Calculated properties

r2SCAN meta-GGA run on CaMg3O4 (calcium magnesium oxide) (space group Pmmm, no. 47) finished: mean force-constant self-term for Ca = 242 N/m, mean force-constant self-term for Mg = 152 N/m, mean force-constant self-term for O = 171 N/m
r2SCAN meta-GGA run on half-Heusler ZrIrAs (space group F-43m) finished: mean force-constant self-term for Zr = 236 N/m, mean force-constant self-term for Ir = 200 N/m, mean force-constant self-term for As = 145 N/m